First-principles data

formula & space group & system & method & electronic DOS in a window of about ±0.4 eV centered on the Fermi energy [states/eV per atom] \\
\hline
V$_{3}$Cr$_{2}$ & I4/mmm & point defect Cu$_{\mathrm{Cr}}$, 1/10 substitution & r²SCAN+rVV10 & 0.927 \\
Hf$_{6}$CN & P-31c & point defect Pb$_{\mathrm{Hf}}$, 1/24 substitution & r²SCAN+SOC & 0.611 \\
MgYScAl & F-43m & - & optB86b-vdW & 0.674 \\
La$_{2}$Ir$_{4}$CuSi$_{3}$ & P-4m2 & neutral point defect Va$_{\mathrm{Ir}}$ (site 1 of 3), 30-atom host supercell & DFT (PBEsol) & 0.555 \\